First-principles data

Within r²SCAN+U, monoclinic Ba7ZnFe8As16O44 in Pm is found to have a ρ of 4.59 g/cc and an energy relative to competing phases of 19 meV per atom.
Within r²SCAN, orthorhombic Pb4Mg2Nb3SbO20 in Amm2 is found to have a net magnetic moment μ of 0.00 μB per atom.
The (10-10) surface plane of hexagonal K3DySc2O6 in P63/mcm was studied in r²SCAN (remark: 4f levels left out), where its semilocal IP equals 3.48 eV and its CBM depth below vacuum (semi-local functional) equals -0.89 eV.
Within r²SCAN+rVV10, the (33-1) surface plane of monoclinic InAl2Sb3 in Cc is found to have a surface formation energy of 0.69 J/m2.
Within r²SCAN, cubic SiSe2 (silicon diselenide) in I-43m is found to have a bulk modulus K of 18 GPa.
Within RPA, on RPBE's structures, the (0001) surface of ScZrCu2As3 in R3m (sites: 2) is found to have a RPA adsorption energy of OH of 1.13 eV.
orthorhombic Ca2BiO2(AsO4) in Cmc21 was studied in r²SCAN, where its shear modulus of elasticity equals 32 GPa and its tensile modulus equals 84 GPa.
monoclinic SrFeIr3In2Ge4 in Cm was studied in r²SCAN, where its volume per atom equals 18.9 Å³/atom.
rhombohedral Sr3SnSe3S in R3m was studied in r²SCAN+rVV10, where its bulk modulus K equals 43 GPa.
triclinic TlMg3Zn8Te12 in P1 was studied in HSEsol, where its volume per atom equals 30.0 Å³/atom.
A neutral manganese vacancy defect (Vac_Mn) in tetragonal GdMnBi2 in P4/nmm was studied in r²SCAN, where its net moment change per monovacancy (ΔM_vac) equals 3.9 μ_B.
orthorhombic CsDyCdSe3 in Cmcm was studied in r²SCAN, where its shear modulus of elasticity equals 16 GPa and its tensile modulus equals 40 GPa.
CsMg4Ga4AlTe12 in P1 was studied in r²SCAN, where its net magnetic moment μ equals 0.00 μB per atom.
Within r²SCAN, hexagonal CaHf2ZrN4 in P63/mmc is found to have a shear modulus of elasticity of 163 GPa and a tensile modulus of 392 GPa.
Within r²SCAN, the (101) surface plane of tetragonal Ho3Pt2 in P4/mbm is found to have a surface formation energy of 1.26 J/m2.
Within r²SCAN+rVV10, orthorhombic Sn3Se2S in Pnma is found to have a net magnetic moment μ of 0.00 μB per atom.